We ran WC on the (11-20) surface of Ca2N (space group R-3m) (8.9 Å film) and found that its vacuum work function is 1.19 eV. When Ca2N (R-3m) is measured, the work function is 2.6 eV (plane perpendicular to the anionic electron layer).
We ran PBEsol+D3(BJ) on cotunnite-type CaF$_2$(010) surface (film thickness 8.9 Å) (remark: doubtful: it includes the strain energy of another functional's geometry) and found that its surface energy γ is 0.93 J/m². In experiments on CaF2 (fluorite, Fm-3m), the surface energy is 0.45 J/m² (controlled cleavage).